DFT results

At the r2SCAN + T-matrix and Boltzmann transport level, a vacancy on Si's site in beta-Si3N4 (P63/m) (charge -4, no free-carrier scattering, 1e20 defects/cm³, averaged over directions) (remark: this method missed its lab check on dopants that give free carriers; the defect's scattering is probably a little low; this method makes the pure crystal's conductivity far too high; a lower structure may have been missed; this charge state may not be the stable one) shows a lattice thermal conductivity (T = 300 K, boundary mean free path Λ$_{b}$ = 20 nm) of 15.2 W/(m K), a lattice thermal conductivity (T = 300 K, boundary mean free path Λ$_{b}$ = 100 nm) of 27.7 W/(m K) and a lattice thermal conductivity (T = 300 K, boundary mean free path Λ$_{b}$ = 1000 nm) of 50.9 W/(m K).